First-principles data

DFT-r2SCAN run on monoclinic BiAl2BO6 (C2/c) finished: energy above hull = 96 meV/atom, cohesive energy = 5.83 eV/atom, density = 5.33 g/cm³, formation energy with spin-orbit coupling = -2.505 eV/atom
DFT-r2SCAN run on orthorhombic Ni2PtGe (Cmcm) finished: mean Bader basin volume (Ni) = 10.9 Å³, mean Bader basin volume (Pt) = 18.3 Å³, mean Bader basin volume (Ge) = 11.4 Å³
r2SCAN+rVV10 run on Ba2PtGe (R3m) finished: width of hyperbolic range = 0.00 eV, mean interband ε2 from 800 to 2500 nm = 25
DFT-r2SCAN run on tetragonal LaCu4Si3 (P4/mmm) finished: volume = 15.8 Å³/atom